At the HSE06 on r²SCAN geometries level, an O atom (bonded to 1 Ga and 3 Zn; 2.80 Å from the defect) at an O vacancy holding one H (charge -1; as H on metal; the missing O was bonded to 2 Ga and 1 Zn; nearest metals Ga at 1.6 Å, Zn at 2.0 Å, Ga at 2.9 Å, Zn at 3.0 Å and Zn at 3.3 Å) in amorphous Ga-Zn-O with Ga:Zn = 1:5 (remark: such values missed their lab check; a learned potential made the glass; metals trap two of the electrons, and in HSE06 such forms are almost never as stable as charge +1; the sign means little, as η is near 1) shows a ¹⁷O NMR quadrupolar coupling parameter C_Q of -2.54 MHz.
According to LAK on r²SCAN geometries, an O atom (bonded to 2 In, 1 Ga and 1 Zn; 2.87 Å from the defect) at an O vacancy (charge +2; the missing O was bonded to 2 In, 1 Ga and 1 Zn; nearest metals In at 2.3 Å, Zn at 2.3 Å, In at 2.9 Å, Ga at 2.9 Å and Ga at 3.4 Å) in amorphous In-Ga-Zn oxide (In:Ga:Zn = 2:3:1) (remark: such values missed their lab check; a learned potential made the glass) has a ¹⁷O NMR quadrupolar coupling parameter C_Q of 3.16 MHz.
At the r²SCAN with semicore states level, an O atom (bonded to 2 In and 2 Ga at 1.88 to 2.31 Å) in amorphous In-Ga-O with In:Ga = 1:5 (pristine, quenched model 7) (remark: such values missed their lab check; a learned potential made the glass) shows a ¹⁷O NMR quadrupolar coupling parameter C_Q of -2.14 MHz.
At the r2SCAN level, an O atom (bonded to 1 In and 2 Zn; 3.64 Å from the defect) at interstitial H (charge -1; as a hydroxyl; nearest metals Zn at 2.5 Å, Zn at 2.6 Å, Ga at 2.6 Å, Zn at 2.7 Å and Zn at 3.0 Å) in amorphous multicomponent oxide with In, Ga and Zn cations in a mole ratio of 5:1:6 (remark: such values missed their lab check; a learned potential made the glass; it may ionize in a larger cell; metals trap two of the electrons, and in HSE06 such forms are almost never as stable as charge +1; includes a lasting rearrangement of the glass) shows a ¹⁷O NMR quadrupolar coupling parameter C_Q of 3.92 MHz and an EFG asymmetry parameter η of 0.56.
According to HSE06 on r²SCAN geometries, an O atom (bonded to 2 In and 1 Ga; 3.80 Å from the defect) at an O vacancy holding one H (charge -1; as H on metal; the missing O was bonded to 1 In and 3 Zn; nearest metals Zn at 1.7 Å, Zn at 1.9 Å, In at 2.0 Å, Zn at 2.1 Å and Zn at 3.3 Å) in amorphous multicomponent oxide with In, Ga and Zn cations in a mole ratio of 3:1:2 (remark: such values missed their lab check; a learned potential made the glass; it may ionize in a larger cell; metals trap two of the electrons, and in HSE06 such forms are almost never as stable as charge +1) has a ¹⁷O NMR quadrupolar coupling parameter C_Q of 4.99 MHz.
At the LAK on r²SCAN geometries level, an O atom (bonded to 3 In and 1 Zn; 3.06 Å from the defect) at an O vacancy holding two H (charge +2; as one H on metal and a hydroxyl; the missing O was bonded to 2 In and 2 Zn; nearest metals In at 2.1 Å, Zn at 2.1 Å, Zn at 2.4 Å, In at 2.8 Å and Zn at 3.0 Å) in amorphous In-Zn-O with In:Zn = 1:2 (remark: such values missed their lab check; a learned potential made the glass) shows a ¹⁷O NMR quadrupolar coupling parameter C_Q of -2.02 MHz.
At the HSE06 on r²SCAN geometries level, an O atom (neighbours Zn at 2.03 Å (which has 4 O), In at 2.18 Å (4 O), In at 2.42 Å (5 O), In at 2.42 Å (6 O); 2.07 Å from the defect) at an O vacancy (charge +2; the missing O was bonded to 1 In and 2 Zn; nearest metals Zn at 2.0 Å, Zn at 2.1 Å, In at 2.2 Å, Zn at 3.4 Å and Zn at 3.6 Å) in amorphous In-Zn oxide (In:Zn = 1:1) (remark: such values missed their lab check; a learned potential made the glass) shows a ¹⁷O NMR quadrupolar coupling parameter C_Q of 4.37 MHz and an EFG asymmetry parameter η of 0.70.
According to LAK on r²SCAN geometries, an O atom (bonded to 3 Ga at 1.85 to 1.95 Å) (the highest in coupling of 3 such) in Ga2O3 in the amorphous state (pristine, quenched model 6) (remark: such values missed their lab check; a learned potential made the glass) has a ¹⁷O NMR quadrupolar coupling parameter C_Q of 6.03 MHz.
At the LAK on r²SCAN geometries level, an O atom (bonded to 3 In; to 4 In without the defect; 1.77 Å from the defect) at an O vacancy (charge +2; the missing O was bonded to 2 In and 1 Ga; nearest metals Ga at 2.1 Å, In at 2.4 Å, In at 2.4 Å, Zn at 2.9 Å and In at 3.5 Å) in amorphous multicomponent oxide with In, Ga and Zn cations in a mole ratio of 10:1:1 (remark: such values missed their lab check; a learned potential made the glass) shows a ¹⁷O NMR quadrupolar coupling parameter C_Q of 3.74 MHz.
According to r2SCAN, an O atom (neighbours Ga at 1.86 Å (which has 5 O), Ga at 1.87 Å (4 O), Zn at 1.94 Å (3 O); 2.48 Å from the defect) at an O vacancy with one H 2.8 Å away (charge -1; as H on metal; the missing O was bonded to 2 Ga and 1 Zn; the metals nearest to the vacant site are Ga at 1.5 Å, Ga at 1.5 Å, Zn at 2.6 Å, Ga at 3.5 Å and Zn at 3.5 Å) in amorphous Ga-Zn oxide (Ga:Zn = 2:1) (remark: such values missed their lab check; a learned potential made the glass; metals trap two of the electrons) has a ¹⁷O NMR quadrupolar coupling parameter C_Q of 5.06 MHz and an EFG asymmetry parameter η of 0.59.
According to r2SCAN, an O atom (bonded to 1 In and 3 Zn; 3.57 Å from the defect) at an O vacancy holding one H (charge -1; as H on metal; the missing O was bonded to 2 In and 1 Zn; nearest metals In at 1.7 Å, Zn at 1.8 Å, In at 2.6 Å, Zn at 2.8 Å and In at 3.0 Å) in amorphous In-Zn oxide (In:Zn = 1:5) (remark: such values missed their lab check; a learned potential made the glass; it may ionize in a larger cell; metals trap two of the electrons, and in HSE06 such forms are almost never as stable as charge +1) has a ¹⁷O NMR quadrupolar coupling parameter C_Q of -3.23 MHz and an EFG asymmetry parameter η of 0.41.
At the HSE06 on r²SCAN geometries level, an O atom (bonded to 3 Ga; 2.67 Å from the defect) at an O vacancy holding one H (charge -1; as H on metal; the missing O was bonded to 3 Ga; nearest metals Ga at 1.5 Å, Ga at 1.5 Å, Ga at 1.8 Å, Ga at 3.3 Å and Ga at 3.5 Å) in amorphous Ga-Zn-O with Ga:Zn = 5:1 (remark: such values missed their lab check; a learned potential made the glass; metals trap two of the electrons) shows a ¹⁷O NMR quadrupolar coupling parameter C_Q of 6.65 MHz.
According to LAK on r²SCAN geometries, an O atom (bonded to 1 Ga and 2 Zn at 1.83 to 1.94 Å) in amorphous Ga-Zn-O with Ga:Zn = 1:2 (pristine, quenched model 3) (remark: such values missed their lab check; a learned potential made the glass) has a ¹⁷O NMR quadrupolar coupling parameter C_Q of 4.01 MHz.
At the HSE06 on r²SCAN geometries level, an O atom (bonded to 2 In and 1 Ga; 3.42 Å from the defect) at an O vacancy (charge +2; the missing O was bonded to 3 In and 1 Ga; nearest metals In at 2.0 Å, In at 2.2 Å, Ga at 2.4 Å, In at 2.8 Å and Zn at 3.6 Å) in a-InGaZnO4 (low density, 4.75 g/cc) (remark: such values missed their lab check; a learned potential made the glass; includes a lasting rearrangement of the glass) shows a ¹⁷O NMR quadrupolar coupling parameter C_Q of 5.27 MHz.
At the LAK on r²SCAN geometries level, an O atom (bonded to 1 In and 3 Zn; 3.41 Å from the defect) at interstitial H (charge -1; as H on metal; nearest metals Zn at 1.6 Å, Zn at 1.9 Å, In at 2.2 Å, Zn at 3.0 Å and Zn at 3.1 Å) in amorphous In-Zn-O with In:Zn = 1:3 (remark: such values missed their lab check; a learned potential made the glass; usually not the lowest form at this charge; the sign means little, as η is near 1) shows a ¹⁷O NMR quadrupolar coupling parameter C_Q of 1.70 MHz.
According to HSE06 on r²SCAN geometries, an O atom (bonded to 2 In and 2 Ga; 2.99 Å from the defect) at an O vacancy holding two H (charge 0; as two H on metals; the missing O was bonded to 1 In, 1 Ga and 1 Zn; nearest metals Zn at 1.8 Å, Ga at 2.1 Å, In at 2.6 Å, Ga at 3.1 Å and Ga at 3.2 Å) in amorphous multicomponent oxide with In, Ga and Zn cations in a mole ratio of 1:2:1 (remark: such values missed their lab check; a learned potential made the glass) has a ¹⁷O NMR quadrupolar coupling parameter C_Q of 2.68 MHz.
At the r2SCAN level, an O atom (bonded to 1 Ga and 2 Zn; 2.88 Å from the defect) at an O vacancy (charge 0; the missing O was bonded to 1 Ga and 3 Zn; nearest metals Ga at 1.6 Å, Zn at 1.7 Å, Zn at 1.9 Å, Zn at 2.4 Å and Zn at 3.4 Å) in amorphous multicomponent oxide with In, Ga and Zn cations in a mole ratio of 2:1:3 (remark: such values missed their lab check; a learned potential made the glass) shows a ¹⁷O NMR quadrupolar coupling parameter C_Q of 4.62 MHz and an EFG asymmetry parameter η of 0.55.
At the r2SCAN level, an O atom (bonded to 1 In and 2 Ga; 3.83 Å from the defect) at an O vacancy (charge 0; the missing O was bonded to 3 Ga; nearest metals Ga at 1.4 Å, Ga at 1.6 Å, Ga at 2.3 Å, In at 3.2 Å and In at 3.7 Å) in amorphous In-Ga oxide (In:Ga = 1:2) (remark: such values missed their lab check; a learned potential made the glass; includes a lasting rearrangement of the glass) shows a ¹⁷O NMR quadrupolar coupling parameter C_Q of 5.25 MHz and an EFG asymmetry parameter η of 0.21.
At the r2SCAN level, an O atom (bonded to 1 In, 1 Ga and 1 Zn; 2.70 Å from the defect) at an O vacancy holding one H (charge +1; as H on metal; the missing O was bonded to 2 In, 1 Ga and 1 Zn; nearest metals In at 2.0 Å, Zn at 2.1 Å, In at 2.4 Å, Ga at 3.0 Å and Ga at 3.3 Å) in amorphous multicomponent oxide with In, Ga and Zn cations in a mole ratio of 1:3:2 (remark: such values missed their lab check; a learned potential made the glass) shows a ¹⁷O NMR quadrupolar coupling parameter C_Q of 4.61 MHz and an EFG asymmetry parameter η of 0.39.
According to r2SCAN, an O atom (bonded to 3 In; 2.69 Å from the defect) at an O vacancy holding one H (charge +1; as H on metal; the missing O was bonded to 4 In; nearest metals In at 2.3 Å, In at 2.4 Å, In at 2.5 Å, In at 2.5 Å and In at 3.0 Å) in In2O3 in the amorphous state (remark: such values missed their lab check; a learned potential made the glass) has a ¹⁷O NMR quadrupolar coupling parameter C_Q of 4.94 MHz and an EFG asymmetry parameter η of 0.70.
According to r2SCAN, an O atom (of a hydroxyl; neighbours Ga at 2.06 Å (which has 5 O), In at 2.12 Å (5 O); H at 0.993 Å; 0.99 Å from the defect) at interstitial H (charge -1; as a hydroxyl; nearest metals Ga at 2.4 Å, In at 2.4 Å, Ga at 2.5 Å, Zn at 2.6 Å and Ga at 2.7 Å) in amorphous multicomponent oxide with In, Ga and Zn cations in a mole ratio of 1:4:1 (remark: such values missed their lab check; a learned potential made the glass; metals trap two of the electrons, and in HSE06 such forms are almost never as stable as charge +1) has a ¹⁷O NMR quadrupolar coupling parameter C_Q of -5.06 MHz and an EFG asymmetry parameter η of 0.83.
According to r2SCAN, an O atom (bonded to 2 In and 1 Zn; 3.59 Å from the defect) at an O vacancy with one H 4.4 Å away (charge -1; as H on metal; the missing O was bonded to 2 In and 2 Zn; the metals nearest to the vacant site are In at 1.8 Å, In at 2.0 Å, Zn at 2.2 Å, Zn at 3.2 Å and In at 3.5 Å) in amorphous In-Zn-O with In:Zn = 2:1 (remark: such values missed their lab check; a learned potential made the glass; the structure isn't a minimum in HSE06; it may ionize in a larger cell; metals trap two of the electrons, and in HSE06 such forms are almost never as stable as charge +1) has a ¹⁷O NMR quadrupolar coupling parameter C_Q of 5.14 MHz and an EFG asymmetry parameter η of 0.07.
At the HSE06 on r²SCAN geometries level, an O atom (bonded to 4 In; 3.50 Å from the defect) at an O vacancy (charge +2; the missing O was bonded to 4 In; nearest metals In at 1.8 Å, In at 2.4 Å, In at 2.9 Å, In at 3.0 Å and Zn at 3.2 Å) in amorphous In-Zn-O with In:Zn = 5:1 (remark: such values missed their lab check; a learned potential made the glass) shows a ¹⁷O NMR quadrupolar coupling parameter C_Q of -1.77 MHz.
At the r2SCAN level, an O atom (neighbours Ga at 1.89 Å (which has 4 O), Zn at 2.08 Å (4 O), In at 2.15 Å (5 O), In at 2.18 Å (6 O); 2.64 Å from the defect) at an O vacancy holding one H (charge +1; as H on metal; the missing O was bonded to 2 In and 2 Zn; nearest metals Zn at 1.7 Å, Zn at 1.8 Å, In at 2.5 Å, In at 2.7 Å and Zn at 3.6 Å) in amorphous multicomponent oxide with In, Ga and Zn cations in a mole ratio of 3:1:1 (remark: such values missed their lab check; a learned potential made the glass) shows a ¹⁷O NMR quadrupolar coupling parameter C_Q of 3.43 MHz and an EFG asymmetry parameter η of 0.59.
According to LAK on r²SCAN geometries, an O atom (bonded to 1 Ga and 3 Zn; 3.04 Å from the defect) at an O vacancy (charge 0; the missing O was bonded to 1 Ga and 2 Zn; nearest metals Ga at 1.5 Å, Zn at 1.6 Å, Zn at 1.7 Å, Zn at 3.5 Å and Zn at 3.6 Å) in amorphous Ga-Zn-O with Ga:Zn = 1:1 (remark: such values missed their lab check; a learned potential made the glass) has a ¹⁷O NMR quadrupolar coupling parameter C_Q of -2.47 MHz.
At the LAK on r²SCAN geometries level, an O atom (bonded to 3 In and 1 Ga; 3.21 Å from the defect) at an O vacancy holding one H (charge +1; as H on metal; the missing O was bonded to 2 In and 2 Ga; nearest metals Ga at 2.0 Å, In at 2.0 Å, In at 2.2 Å, Ga at 2.5 Å and Ga at 3.7 Å) in amorphous In-Ga oxide (In:Ga = 2:1) (remark: such values missed their lab check; a learned potential made the glass) shows a ¹⁷O NMR quadrupolar coupling parameter C_Q of 2.03 MHz.
At the r2SCAN level, an O atom (bonded to 3 In; 3.98 Å from the defect) at interstitial H (charge -1; as H on metal; nearest metals In at 1.8 Å, In at 3.1 Å, In at 3.4 Å, In at 3.5 Å and In at 3.5 Å) in amorphous multicomponent oxide with In, Ga and Zn cations in a mole ratio of 4:1:1 (remark: such values missed their lab check; a learned potential made the glass; usually not the lowest form at this charge) shows a ¹⁷O NMR quadrupolar coupling parameter C_Q of 5.11 MHz and an EFG asymmetry parameter η of 0.29.
At the LAK on r²SCAN geometries level, an O atom (of a hydroxyl; neighbours Ga at 1.98 Å (which has 5 O), In at 2.03 Å (4 O); H at 0.990 Å; 0.99 Å from the defect) at interstitial H (charge +1; as a hydroxyl; nearest metals In at 2.4 Å, Ga at 2.4 Å, Ga at 2.5 Å, In at 2.6 Å and In at 3.8 Å) in amorphous In-Ga-O with In:Ga = 1:1 (remark: such values missed their lab check; a learned potential made the glass) shows a ¹⁷O NMR quadrupolar coupling parameter C_Q of 6.31 MHz and an EFG asymmetry parameter η of 0.42.
According to HSE06 on r²SCAN geometries, an O atom (bonded to 1 In and 2 Zn; to 1 In, 1 Ga and 2 Zn without the defect; 3.18 Å from the defect) at interstitial H (charge -1; as H on metal; nearest metals Zn at 1.6 Å, Zn at 1.8 Å, Zn at 2.6 Å, Ga at 2.9 Å and Ga at 3.4 Å) in amorphous multicomponent oxide with In, Ga and Zn cations in a mole ratio of 1:3:6 (remark: such values missed their lab check; a learned potential made the glass; usually not the lowest form at this charge; includes a lasting rearrangement of the glass) has a ¹⁷O NMR quadrupolar coupling parameter C_Q of -2.96 MHz.